Calculated properties

Cr2BiGeO8 [Cmmm, orthorhombic] / r2SCAN+U / energy of formation: -1.75 eV per atom
TiPdSe2 [P21/c, monoclinic] / r2SCAN+rVV10 / energy of formation: -0.87 eV per atom
FrTiBr3 [C2/m] / r2SCAN+U+rVV10 / energy of formation: -1.74 eV per atom
Au3Sr7 [P63mc, hexagonal] / r2SCAN / energy of formation: -0.54 eV per atom
CsNH4O [C2/m, monoclinic] / r2SCAN+rVV10 / energy of formation: -0.83 eV per atom
Sn2IrLa8 [C2/m, monoclinic] / r2SCAN / energy of formation: -0.55 eV per atom
EuB2S4 [P21/c, monoclinic] / r2SCAN / energy of formation: -1.07 eV per atom
CoFeTaHf [F-43m, cubic] / r2SCAN / energy of formation: -0.18 eV per atom
Au6MgCa5 [Immm, orthorhombic] / r2SCAN / energy of formation: -0.77 eV per atom
Cu3Ti3O [Fd-3m, cubic] / r2SCAN / energy of formation: -0.91 eV per atom
Tl3YP2O8 [P-3m1, trigonal] / r2SCAN / energy of formation: -2.33 eV per atom
SiSb [C2/m, monoclinic] / r2SCAN+rVV10 / energy of formation: 0.10 eV per atom
CuNb2O6 [C2] / r2SCAN+U / energy of formation: -2.48 eV per atom
Ag2GaAl6 [Immm] / r2SCAN / energy of formation: 0.07 eV per atom
Rb4AuICl2 [P2/m] / r2SCAN+rVV10 / energy of formation: -1.59 eV per atom
ordered In0.2Ga0.8Sb [R3m, rhombohedral] / r2SCAN+rVV10 / energy of formation: -0.19 eV per atom
In8Zn3Ca3 [Immm, orthorhombic] / r2SCAN / energy of formation: -0.33 eV per atom
Y3ZnGa2 [P-3m1] / r2SCAN / energy of formation: -0.58 eV per atom
U2NaCsO7 [P4/mmm, tetragonal] / r2SCAN / energy of formation: -2.98 eV per atom
K2ReBr6 (potassium hexabromorhenate) [C2/m, monoclinic] / r2SCAN+rVV10 / energy of formation: -1.18 eV per atom [experimental value: K2ReBr6 (Fm-3m): formation enthalpy = -1036 kJ/mol (single crystal, 298 K)]
Pt6PdMg5 [Immm, orthorhombic] / r2SCAN / energy of formation: -0.80 eV per atom
GaBi25O39 [P1, triclinic] / r2SCAN / energy of formation: -1.31 eV per atom
NbSc2C2 [C2/c, monoclinic] / r2SCAN / energy of formation: -0.69 eV per atom
GaZnGd [P63/mmc, hexagonal] / r2SCAN / energy of formation: -0.61 eV per atom